DFT results

compound	symmetry	case	functional	remark	result
Au1 Cl1 Cs1 Rb1	R3m	-	MS0	-	average electron effective mass 0.49 mₑ
6R-tantalum diselenide	R3m	Zr substituting for Ta (Zr_Ta) (site 1 of 2), 1 out of 8	rVV10	doubtful: the cell isn't fully relaxed	average DOS within approximately ±0.4 eV of the Fermi level 0.553 states/eV per atom
Al4 Sc1 Ti2	I4/mmm	W substituting for Ti (W_Ti), 1 out of 8	HISS	-	average DOS within approximately ±0.4 eV of the Fermi level 0.475 states/eV per atom
Co5 Ge1	Cmmm	neutral interstitial O (O_i), supercell size: 36 atoms	HSE12	doubtful: the cells may be in different spin or electronic states, so their differences needn't come from the stated change	average DOS within approximately ±0.4 eV of the Fermi level 0.199 states/eV per atom; spin polarization ratio near the Fermi energy 4.93 %; net magnetic moment of the simulation cell (spin only) 54.6 μ_B; maximum atom-resolved spin moment 2.088 μ_B